a shorted capacitor of polar (Pca21) ZrO2 (001) between Ti-ended TiN(111) electrodes, 8 cation planes thick, rock-salt TiN strained to fit the film, abrupt single-domain model, polarization counted from cubic fluorite, with 1 O removed for each outermost cation at its top interface
functional: PBEsol with a finer k-mesh on r2SCAN+rVV10 geometries
remark: not checked against measurements
energy per unit area for upward polarization relative to downward: -0.12 J/m2

shorted thin-film capacitor of wurtzite-structured Al0.67Sc0.33N(0001) with Ti-terminated TiN(111) as top and bottom electrodes, 8 cation planes thick, ordered alloy with zigzag chains of the rarer cation, rock-salt TiN strained to fit the film, single domain, with 1/3 F added for each outermost cation at its top interface
functional: r2SCAN+rVV10
remark: not checked against measurements; the electrode is strained by up to 5.6%; an interface reacted
energy per unit area for upward polarization relative to downward: -0.48 J/m2
top-electrode voltage at which both polarization states are equally stable (to first order): 0.21 V